DFT results

DFT-HSE06 predicts that AsInNaSb3 [Pnma] has a calculated minimum vertical gap between the valence and conduction bands of 0.94 eV.
r2SCAN+U predicts that Sr3NiO4 [Pmmm] has a formation energy of -2.56 eV atom⁻¹.
linear response in r2SCAN predicts that N5Sc2TiYZr [R3m] (spin-orbit: if heavy) has a total EPC strength of 0.49.
r2SCAN+rVV10 predicts that BaHPSr(100) [P21/c] has an E_surf of 0.72 J m-2.
DFT-HSE06 gives cubic palladium diselenide a calculated band-gap energy of 0.00 eV. Measurements on PdSe2 (Pbca) find a band gap of 0.4 eV (thermal gap).
r2SCAN+rVV10 predicts that Be4S3Se(210) [P-43m] has an E_surf of 1.40 J m-2.
HSE06, on the structure from r2SCAN, of the electrons alone, at long wavelengths gives BaO4Ru [P21/c] a birefringence δ of 0.103 and a refractive index of 1.867.
DFT-r2SCAN gives LaSSe [Pnma] a bulk modulus B of 68 GPa.
DFT-r2SCAN predicts that rock-salt BaS [Fm-3m] has a modulus of elasticity in shear of 26 GPa and a modulus of elasticity in tension of 65 GPa.
the Bethe-Salpeter equation (on r2SCAN's bands) gives BaPdP2O7 [C2/m] a BSE binding energy of the lowest singlet exciton of 2.810 eV, an E(first bright exciton) − E(S1) of 2311 meV, an offset above S1 of the lowest singlet exciton that is not optically dark of 2311 meV and an energy of the lowest singlet exciton relative to the lowest triplet of 935.3 meV.
r2SCAN+rVV10 predicts that CsF5Xe(102) [Pnma] has an E_surf of 0.41 J m-2.
DFT-r2SCAN predicts that Ga2Mg6N(111) [P4/mmm] has a workfunction of 3.60 eV.